DFT results

bare W(110), reaction HfCl4 → HfCl3* + Cl* at a full inhibitor layer of trichloro(propyl)silane (bound by Si(nPr)Cl3 → SiC3H7* + 3 Cl*; 1.3 per nm²), 1.48 nm² cell / r²SCAN+rVV10 (remark: not checked against measurements; from a constrained structure, not a true saddle; the inhibitors move aside, over an unknown barrier) / transition-state energy (relative to the separated reactants): -1.67 eV / shift of the transition-state energy by the inhibitor (inhibited less uninhibited surface, each at its best site): 1.35 eV
amorphous InGaZnO4 cooled from the melt at 3 K/ps, Ga atom (bonded to 4 O; 2.51 Å from the defect) at interstitial H (charge -1; as a hydroxyl; nearest metals Ga at 2.3 Å, Ga at 2.5 Å, In at 2.7 Å, In at 2.9 Å and Ga at 2.9 Å) / r2SCAN meta-GGA (remark: not checked against measurements; a learned potential made the glass; it may ionize in a larger cell; metals trap two of the electrons, and in HSE06 such forms are almost never as stable as charge +1; includes a lasting rearrangement of the glass; without the cell's charged background, about 0.2 eV higher per unit of positive charge; with the core hole its sign may differ) / initial-state Ga 1s binding-energy shift (relative to its element's mean in the defect-free film): 0.28 eV / initial-state Ga 1s binding-energy shift (relative to the same atom without the defect): 0.03 eV